Simulation summary

| Compound | System | Method | Remark | Harmonic wavenumber [cm-1] |
|---|---|---|---|---|
| clean Si(001)-2×1 | band of the scissor of SbH2 bonded to Si (one mode per cell) at the reacting site after the step SbH3(g) → SbH2* + H* (at the two atoms of one dimer (bare Si and bare Si)), 2.4 nm² cell | rev-vdW-DF2 | the product may have lower forms | 780 |
| alpha-quartz SiO2 | Al–C complex (Al_Si–C_O), charge +1, C1 symmetry, local vibrational mode: the only one, mainly a stretch of O-C | RPBE at r2SCAN's lattice | its lab check passed, but had no case like this | 1411 |